Computed values

SrHfO3 [Pnma]
functional: r2SCAN shifted to the HSE06 gap
index of refraction along a at a wavelength of 589 nm: 1.98
index of refraction for b-polarized light (589 nm): 1.98
refractive index for 589 nm light polarised parallel to the c-axis: 1.99

Ba2LaMoO6 [#12]
functional: r2SCAN+U shifted to the HSE06 gap
refractive index for 589 nm light polarised parallel to the c-axis: 2.24
index of refraction for b-polarized light (589 nm): 2.26
refractive index along a* (λ = 589 nm): 2.30

C16H20N6O8Zn [#2]
functional: r2SCAN+rVV10 shifted to the HSE06 gap
n (λ = 589 nm, E at 33° to a): 1.56
n(589 nm) at 48° from c: 2.02
n(589 nm) at 53° from c: 2.09

Cu2MgSe2 [#166]
functional: r2SCAN shifted to the HSE06 gap
index of refraction at 589 nm for light polarized perpendicular to the c-axis: 3.00
refractive index for 589 nm light polarised parallel to the c-axis: 3.14

AgIrF5 [#15]
functional: r2SCAN shifted to the HSE06 gap
n(589 nm) at 14° from c: 1.94
n (λ = 589 nm, E at 12° to a): 2.28
index of refraction for b-polarized light (589 nm): 2.81

InThNS2 [#129]
functional: r2SCAN shifted to the HSE06 gap
index of refraction at 589 nm for light polarized perpendicular to the c-axis: 2.83
refractive index for 589 nm light polarised parallel to the c-axis: 3.29

LaNI [#12]
functional: r2SCAN+rVV10 shifted to the HSE06 gap
index of refraction at 589 nm for light polarized perpendicular to the ab-plane: 2.55
index of refraction along a at a wavelength of 589 nm: 2.80
index of refraction for b-polarized light (589 nm): 2.92

USCl3 [#74]
functional: r2SCAN+rVV10 shifted to the HSE06 gap
index of refraction along a at a wavelength of 589 nm: 2.61
index of refraction for b-polarized light (589 nm): 2.27
refractive index for 589 nm light polarised parallel to the c-axis: 2.11